Relaxed structures from a DFT study of Cl on S's site at the Zn core of the 30° Shockley partial in ZnS (F-43m)

They can include metastable forms and reference structures, such as a clean host or a free molecule. Learned potentials proposed many of the starting structures, and made any amorphous part.

The defect in the dipole's cell (ClS287Zn288, charge +1), relaxed in r2SCAN:
576
Lattice="20.4859 -18.6917 0.9476 19.2474 18.6917 -1.1336 0 0 15.2456" pbc="T T T"
Zn 25.905 9.77 -0.527
S 25.898 12.076 -0.487
S 21.558 5.834 -0.362
Zn 17.112 6.572 -0.361
Zn 23.734 6.641 -0.422
S 17.105 8.918 -0.396
S 23.717 8.958 -0.441
Zn 12.674 9.641 -0.45
Zn 19.309 9.704 -0.392
S 12.698 12.034 -0.448
S 19.319 12.042 -0.373
Zn 14.937 12.774 -0.392
Zn 21.528 12.843 -0.402
Zn 21.612 3.508 -0.277
S 21.553 15.173 -0.337
Zn 17.219 15.938 -0.285
S 24.022 -0.403 -0.075
Zn 19.606 0.388 -0.089
Zn 26.14 0.448 -0.102
Zn 12.992 0.327 -0.021
S 22.004 -3.502 0.092
Zn 17.556 -2.724 0.092
Zn 24.188 -2.739 0.116
S 15.39 -3.513 0.167
S 28.751 -3.454 0.209
Zn 28.726 -5.854 0.33
S 13.265 -6.647 0.356
Zn 11.035 -2.727 0.388
Zn 8.858 -5.832 0.554
S 8.84 -3.538 0.639
S 35.458 -3.561 0.658
Zn 4.522 -2.706 0.743
Zn 30.874 -2.706 0.711
S 31.173 -0.382 0.816
S 37.775 -0.414 0.76
Zn 35.627 0.407 0.826
S 4.583 -0.374 0.85
Zn 2.427 0.412 0.916
Zn 9.14 0.306 0.967
S 35.747 2.723 0.987
Zn 4.836 3.513 1.096
Zn 31.471 3.613 1.117
S 9.326 2.676 1.224
S 31.449 5.9 1.183
Zn 29.234 0.651 1.324
S 29.255 2.884 1.349
Zn 7.119 6.582 1.256
S 11.562 5.76 1.417
Zn 27.021 6.696 1.357
S 27.014 8.995 1.368
Zn 24.817 12.872 1.43
Zn 11.574 3.365 1.467
S 24.856 5.859 1.48
Zn 13.767 6.53 1.497
Zn 20.434 6.606 1.542
S 13.781 8.899 1.458
S 20.417 8.937 1.512
Zn 15.992 9.67 1.507
Zn 22.612 9.738 1.471
S 16.011 12.023 1.521
S 22.613 12.062 1.496
Zn 18.229 12.808 1.538
S 16.121 2.708 1.608
S 22.738 2.718 1.637
Zn 18.302 3.484 1.635
Zn 24.883 3.549 1.558
S 18.245 5.821 1.551
S 18.272 15.149 1.609
Zn 20.491 15.961 1.581
S 20.733 -0.399 1.831
S 27.324 -0.39 1.828
Zn 16.312 0.374 1.819
Zn 22.89 0.397 1.816
S 14.168 -0.409 1.888
S 23.082 -15.944 2.027
S 18.687 -3.504 2.005
S 25.357 -3.494 2.037
Zn 20.864 -2.729 1.986
Zn 18.717 -15.164 2.062
S 18.762 -12.838 2.129
S 25.372 -12.829 2.119
Zn 20.973 -12.05 2.103
S 20.985 -9.715 2.121
Zn 23.189 -8.947 2.129
S 16.555 -6.614 2.148
S 23.183 -6.601 2.091
Zn 25.382 -5.851 2.133
Zn 18.74 -5.831 2.09
Zn 27.551 -2.754 2.093
Zn 14.259 -2.726 2.069
Zn 14.412 -12.03 2.214
S 14.391 -9.727 2.25
S 27.619 -9.74 2.195
Zn 16.584 -8.93 2.167
S 29.846 -6.621 2.237
Zn 29.832 -9.007 2.289
Zn 12.159 -5.862 2.269
S 12.124 -3.578 2.257
Zn 9.971 -8.925 2.393
S 9.955 -6.628 2.443
Zn 32.059 -5.906 2.403
S 32.121 -3.531 2.451
S 5.58 -3.505 2.635
Zn 34.364 -2.752 2.556
Zn 7.797 -2.692 2.565
S 34.482 -0.416 2.7
Zn 38.889 0.397 2.679
S 1.318 -0.393 2.813
S 7.835 -0.387 2.751
Zn 5.707 0.406 2.761
Zn 32.36 0.446 2.766
Zn 34.701 3.537 2.906
S 5.93 2.747 3.002
S 32.483 2.744 3.007
Zn 8.202 3.43 3.114
Zn 30.351 6.688 3.106
S 8.219 5.806 3.169
Zn 28.113 3.651 3.272
S 28.144 5.931 3.251
Zn 10.445 6.532 3.307
S 10.455 8.913 3.257
Zn 25.905 9.77 3.285
S 12.693 12.032 3.35
S 25.899 12.076 3.324
S 12.766 2.669 3.413
S 14.913 5.802 3.413
S 21.558 5.833 3.449
Zn 17.111 6.573 3.45
Zn 23.735 6.641 3.389
S 17.104 8.919 3.416
S 23.717 8.957 3.37
Zn 12.667 9.663 3.355
Zn 19.308 9.704 3.42
S 19.318 12.041 3.439
Zn 14.915 12.791 3.426
Zn 21.526 12.843 3.409
S 26.01 2.745 3.467
Zn 14.954 3.448 3.493
Zn 21.612 3.508 3.535
S 21.556 15.173 3.477
Zn 17.189 15.937 3.516
S 19.443 2.715 3.554
S 10.932 -0.537 3.693
S 17.446 -0.399 3.74
S 24.025 -0.404 3.736
Zn 19.606 0.387 3.723
Zn 26.146 0.443 3.709
Zn 12.992 0.327 3.79
Zn 22.002 -15.166 3.937
S 22.007 -3.502 3.902
Zn 17.556 -2.725 3.903
Zn 24.194 -2.741 3.927
S 19.78 -15.963 3.96
S 22.061 -12.828 4.005
Zn 24.279 -12.06 4.025
Zn 17.684 -12.045 4.043
S 24.301 -9.71 4.037
Zn 19.88 -8.939 4.028
S 19.861 -6.608 3.998
S 26.523 -6.597 4.047
Zn 22.053 -5.84 3.991
S 15.39 -3.513 3.978
S 28.754 -3.449 4.026
S 15.479 -12.843 4.109
S 17.682 -9.723 4.068
Zn 26.514 -8.964 4.094
Zn 15.438 -5.827 4.056
Zn 28.727 -5.841 4.127
Zn 13.288 -8.946 4.165
S 13.265 -6.647 4.167
Zn 11.035 -2.727 4.199
S 11.081 -9.707 4.285
Zn 8.858 -5.832 4.366
S 35.444 -3.549 4.442
Zn 30.986 -2.779 4.367
S 8.84 -3.538 4.45
Zn 4.524 -2.706 4.555
S 31.175 -0.404 4.624
S 37.771 -0.414 4.571
Zn 35.613 0.39 4.624
S 4.583 -0.374 4.662
Zn 2.427 0.411 4.728
Zn 9.14 0.306 4.778
S 35.746 2.713 4.798
Zn 4.836 3.514 4.907
Zn 31.468 3.613 4.932
S 9.326 2.675 5.035
S 31.448 5.901 4.996
Zn 29.249 0.634 5.129
Zn 7.12 6.584 5.067
S 29.256 2.874 5.16
S 11.562 5.759 5.228
Zn 27.022 6.697 5.169
S 27.014 8.995 5.18
Zn 24.817 12.871 5.241
Zn 11.574 3.365 5.278
S 24.857 5.858 5.292
Zn 13.767 6.535 5.306
S 13.779 8.902 5.264
S 20.418 8.936 5.323
Zn 15.988 9.674 5.316
Zn 22.612 9.738 5.282
S 16.009 12.026 5.33
S 22.614 12.061 5.307
Zn 18.224 12.812 5.346
S 16.122 2.707 5.419
S 22.738 2.718 5.448
Zn 18.302 3.484 5.446
Zn 24.884 3.547 5.368
S 18.245 5.821 5.362
Zn 20.435 6.605 5.353
S 18.264 15.152 5.412
Zn 20.483 15.961 5.39
S 20.733 -0.399 5.642
S 27.326 -0.387 5.641
Zn 16.313 0.373 5.631
Zn 22.89 0.396 5.625
S 14.168 -0.41 5.699
S 23.083 -15.944 5.839
S 18.687 -3.505 5.816
S 25.358 -3.492 5.849
Zn 20.864 -2.73 5.795
Zn 18.712 -15.168 5.873
S 18.762 -12.841 5.941
S 25.373 -12.829 5.931
Zn 20.972 -12.051 5.914
S 20.985 -9.716 5.933
Zn 23.189 -8.947 5.939
S 23.183 -6.602 5.903
Zn 18.74 -5.831 5.901
Zn 25.383 -5.849 5.94
Zn 27.559 -2.752 5.893
Zn 14.259 -2.727 5.88
Zn 14.412 -12.03 6.026
S 27.621 -9.74 6.006
Zn 16.584 -8.931 5.978
S 16.555 -6.614 5.959
S 29.849 -6.616 6.042
S 14.391 -9.727 6.061
Zn 29.833 -8.997 6.095
Zn 12.159 -5.862 6.081
S 12.124 -3.578 6.069
Zn 9.972 -8.926 6.205
Zn 32.072 -5.897 6.198
S 9.955 -6.628 6.254
S 32.117 -3.528 6.261
Zn 34.361 -2.772 6.35
S 5.582 -3.506 6.447
Zn 7.798 -2.692 6.377
S 34.481 -0.426 6.511
Zn 38.885 0.395 6.485
S 1.316 -0.393 6.625
S 7.835 -0.387 6.562
Zn 5.708 0.406 6.572
Zn 32.355 0.431 6.553
Zn 34.698 3.531 6.712
S 5.93 2.747 6.814
S 32.482 2.734 6.817
Zn 8.202 3.43 6.925
Zn 30.349 6.688 6.917
S 8.22 5.806 6.98
Zn 28.115 3.647 7.078
S 28.144 5.928 7.062
Zn 10.445 6.532 7.115
S 10.455 8.913 7.065
Zn 25.905 9.77 7.097
S 25.899 12.076 7.136
S 12.765 2.668 7.225
S 14.913 5.801 7.222
Zn 23.735 6.64 7.2
S 17.105 8.919 7.223
S 23.717 8.957 7.182
Zn 12.667 9.663 7.159
Zn 19.308 9.704 7.229
S 12.693 12.032 7.16
S 19.318 12.041 7.247
Zn 14.915 12.791 7.232
Zn 21.526 12.843 7.22
S 26.009 2.747 7.279
Zn 14.954 3.448 7.303
Zn 21.613 3.507 7.346
S 21.558 5.833 7.261
Zn 17.111 6.573 7.26
S 21.555 15.173 7.284
Zn 17.188 15.937 7.319
S 19.444 2.715 7.365
S 10.932 -0.537 7.505
S 24.024 -0.404 7.547
Zn 19.606 0.387 7.533
Zn 26.144 0.445 7.513
S 17.447 -0.399 7.552
Zn 12.992 0.327 7.602
Zn 22 -15.167 7.748
S 22.003 -3.503 7.713
Zn 17.557 -2.725 7.714
Zn 24.188 -2.741 7.731
S 19.779 -15.964 7.771
S 22.06 -12.829 7.816
Zn 24.279 -12.061 7.835
S 24.3 -9.711 7.848
Zn 19.879 -8.94 7.839
S 19.86 -6.609 7.809
Zn 22.052 -5.841 7.801
S 15.39 -3.513 7.79
S 28.751 -3.449 7.839
S 15.478 -12.847 7.92
Zn 17.683 -12.047 7.853
S 17.681 -9.724 7.879
Zn 26.514 -8.964 7.901
S 26.522 -6.598 7.857
Zn 15.438 -5.828 7.867
Zn 28.726 -5.84 7.922
Zn 13.288 -8.946 7.976
S 13.265 -6.647 7.979
Zn 11.036 -2.727 8.011
S 11.081 -9.707 8.097
Zn 30.985 -2.78 8.15
Zn 8.858 -5.832 8.177
S 8.841 -3.539 8.262
S 35.443 -3.55 8.254
Zn 4.523 -2.706 8.365
S 31.175 -0.406 8.436
S 37.771 -0.415 8.383
Zn 35.613 0.39 8.42
S 4.583 -0.374 8.473
Zn 2.426 0.411 8.538
Zn 9.14 0.305 8.589
S 35.745 2.712 8.607
Zn 4.836 3.513 8.718
Zn 31.468 3.61 8.737
S 9.326 2.676 8.846
S 31.448 5.898 8.807
Zn 29.246 0.634 8.932
Zn 7.119 6.582 8.877
S 29.255 2.873 8.97
S 11.562 5.759 9.038
Zn 27.022 6.695 8.979
S 27.015 8.994 8.992
Zn 11.574 3.364 9.089
S 24.856 5.859 9.103
Zn 13.768 6.528 9.116
S 13.783 8.896 9.067
S 20.417 8.937 9.134
Zn 15.993 9.671 9.125
Zn 22.612 9.738 9.093
S 16.011 12.025 9.138
S 22.614 12.062 9.118
Zn 24.817 12.872 9.052
S 16.121 2.708 9.231
Zn 24.883 3.548 9.179
S 18.245 5.821 9.172
Zn 20.435 6.606 9.164
Zn 18.23 12.809 9.155
S 18.267 15.15 9.216
Zn 20.488 15.961 9.198
S 22.739 2.718 9.26
Zn 18.302 3.484 9.257
Zn 16.313 0.373 9.442
Zn 22.89 0.396 9.435
S 14.168 -0.409 9.511
S 20.733 -0.399 9.453
S 27.323 -0.384 9.451
S 23.082 -15.944 9.65
S 18.687 -3.505 9.628
Zn 20.864 -2.73 9.607
Zn 18.711 -15.169 9.682
S 25.372 -12.83 9.742
Zn 20.971 -12.052 9.724
S 20.983 -9.717 9.744
Zn 23.188 -8.948 9.749
S 23.181 -6.603 9.714
Zn 25.38 -5.851 9.747
Zn 18.74 -5.831 9.712
S 25.346 -3.495 9.659
Zn 14.259 -2.726 9.692
Zn 27.535 -2.747 9.681
S 18.761 -12.842 9.752
Zn 14.411 -12.031 9.834
S 27.619 -9.74 9.816
Zn 16.584 -8.931 9.789
S 16.555 -6.614 9.77
S 29.844 -6.621 9.847
S 14.391 -9.728 9.872
Zn 29.832 -9.006 9.902
Zn 12.159 -5.862 9.892
S 12.125 -3.578 9.88
Zn 9.972 -8.926 10.016
Zn 32.058 -5.908 9.992
S 9.955 -6.628 10.066
S 32.12 -3.532 10.071
Zn 34.362 -2.753 10.146
Zn 7.797 -2.692 10.188
S 5.58 -3.505 10.258
S 34.483 -0.419 10.322
Zn 32.359 0.438 10.346
Zn 38.887 0.397 10.293
S 1.317 -0.393 10.436
S 7.835 -0.387 10.374
Zn 5.707 0.406 10.383
Zn 34.698 3.534 10.518
S 5.93 2.747 10.625
S 32.481 2.735 10.628
Zn 8.202 3.429 10.736
Zn 30.35 6.687 10.727
S 8.219 5.806 10.791
Zn 28.116 3.646 10.887
S 28.145 5.927 10.874
Zn 10.445 6.528 10.927
S 10.455 8.915 10.877
Zn 25.905 9.77 10.907
S 12.705 12.025 10.95
S 25.898 12.076 10.947
S 12.765 2.669 11.036
S 14.912 5.803 11.035
Zn 23.734 6.641 11.012
S 17.105 8.918 11.035
S 23.717 8.958 10.993
Zn 12.675 9.637 10.961
Zn 19.309 9.704 11.041
Zn 21.528 12.843 11.03
S 26.009 2.748 11.091
Zn 14.954 3.448 11.116
S 21.558 5.833 11.072
Zn 17.112 6.572 11.071
S 19.319 12.042 11.059
Zn 14.936 12.774 11.05
S 21.553 15.173 11.097
Zn 17.212 15.938 11.123
S 19.443 2.715 11.176
Zn 21.612 3.508 11.157
S 10.932 -0.536 11.317
Zn 19.606 0.387 11.345
Zn 26.141 0.448 11.322
S 17.446 -0.399 11.363
S 24.022 -0.403 11.359
Zn 12.992 0.327 11.413
S 22.004 -3.503 11.526
Zn 17.556 -2.725 11.526
Zn 24.188 -2.74 11.547
S 19.779 -15.963 11.582
Zn 22.001 -15.167 11.559
S 22.059 -12.829 11.627
Zn 24.278 -12.062 11.646
Zn 19.879 -8.94 11.65
S 19.86 -6.609 11.621
Zn 22.052 -5.841 11.613
S 15.39 -3.514 11.601
S 28.715 -3.458 11.648
S 15.477 -12.845 11.73
Zn 17.683 -12.046 11.663
S 17.681 -9.724 11.69
S 24.297 -9.712 11.659
Zn 26.51 -8.968 11.71
S 26.517 -6.6 11.669
Zn 28.72 -5.856 11.72
Zn 15.438 -5.828 11.678
Zn 13.288 -8.947 11.787
S 13.265 -6.648 11.79
Zn 11.035 -2.727 11.822
Zn 30.882 -2.688 11.805
S 11.081 -9.709 11.908
Zn 8.858 -5.832 11.988
S 35.445 -3.557 12.048
S 8.84 -3.538 12.073
Zn 4.522 -2.706 12.177
S 31.178 -0.407 12.249
S 37.773 -0.415 12.194
Zn 35.625 0.41 12.219
S 4.583 -0.374 12.284
Zn 2.427 0.411 12.349
Zn 9.14 0.306 12.401
S 35.747 2.723 12.416
Zn 4.835 3.512 12.53
Zn 31.469 3.612 12.549
S 31.448 5.898 12.619
S 9.326 2.676 12.657
Zn 7.117 6.576 12.69
Zn 29.244 0.637 12.755
S 29.258 2.873 12.783
Zn 27.021 6.696 12.79
S 27.014 8.994 12.803
Zn 11.574 3.364 12.901
S 11.562 5.76 12.85
S 24.856 5.859 12.915
Zn 13.767 6.531 12.93
S 13.778 8.903 12.887
S 20.416 8.938 12.946
Zn 15.993 9.662 12.939
Zn 22.612 9.739 12.904
S 22.613 12.062 12.93
Zn 24.816 12.872 12.864
S 16.121 2.708 13.043
Zn 24.882 3.549 12.991
S 18.245 5.822 12.984
Zn 20.434 6.606 12.975
S 16.019 12.019 12.952
Zn 18.237 12.811 12.969
S 18.262 15.153 13.034
Zn 20.488 15.962 13.012
S 22.738 2.719 13.072
Zn 18.302 3.484 13.069
Zn 22.889 0.397 13.248
S 14.168 -0.409 13.322
S 20.732 -0.399 13.265
S 27.321 -0.381 13.264
Zn 16.312 0.374 13.254
S 18.686 -3.505 13.439
Zn 20.864 -2.729 13.42
S 23.082 -15.944 13.461
Zn 18.716 -15.164 13.493
Zn 20.972 -12.05 13.536
S 23.183 -6.601 13.526
Zn 18.74 -5.831 13.524
S 25.352 -3.492 13.475
Zn 14.259 -2.726 13.503
Zn 27.537 -2.732 13.515
S 18.762 -12.838 13.563
S 25.37 -12.83 13.553
Zn 14.412 -12.031 13.646
S 20.984 -9.715 13.555
S 27.611 -9.744 13.629
Zn 16.584 -8.931 13.6
Zn 23.188 -8.947 13.562
S 16.555 -6.614 13.582
Zn 25.381 -5.85 13.564
S 14.391 -9.728 13.684
Zn 29.821 -9.027 13.718
S 29.824 -6.622 13.665
Zn 12.159 -5.862 13.703
S 12.124 -3.578 13.691
Zn 9.971 -8.925 13.827
Zn 32.063 -6.179 13.814
S 9.955 -6.628 13.877
Cl 32.093 -3.498 13.884
Zn 7.797 -2.692 14
Zn 34.625 -2.683 13.982
S 5.58 -3.505 14.07
S 34.494 -0.394 14.134
Zn 38.888 0.4 14.108
S 1.317 -0.392 14.247
S 7.835 -0.386 14.185
Zn 5.707 0.406 14.195
Zn 32.354 0.435 14.181
Zn 34.702 3.534 14.335
S 5.93 2.747 14.436
S 32.483 2.731 14.438
Zn 8.202 3.429 14.549
Zn 30.349 6.689 14.539
S 8.219 5.807 14.604
Zn 28.113 3.65 14.7
S 28.144 5.93 14.684
Zn 10.445 6.528 14.74
S 10.455 8.915 14.69
S 12.765 2.669 14.848
S 14.912 5.803 14.847
S 26.009 2.747 14.902
Zn 14.954 3.448 14.927
S 19.443 2.715 14.988
S 10.931 -0.537 15.128
S 17.446 -0.398 15.175
S 19.779 -15.961 15.394
Zn 22.002 -15.165 15.371
S 22.06 -12.828 15.439
S 19.86 -6.608 15.432
Zn 22.052 -5.84 15.425
S 15.477 -12.845 15.542
Zn 24.279 -12.06 15.459
Zn 17.683 -12.046 15.476
S 17.681 -9.723 15.502
S 24.299 -9.71 15.471
Zn 26.512 -8.966 15.529
Zn 19.879 -8.939 15.462
S 26.522 -6.596 15.481
Zn 15.438 -5.827 15.49
Zn 13.288 -8.946 15.599
S 11.081 -9.707 15.719
